Simulation summary

GaSc<sub>2</sub>Cu<sub>3</sub>O<sub>6</sub> [C2/m, monoclinic] was studied in LDA (remark: doubtful), where its conduction-band effective mass equals 0.96 mₑ.
Within GGA-PBE, CdTe is found to have a conduction-band effective mass of 0.05 mₑ. Measurements on it find an electron mass of 0.1 m_e (zincblende).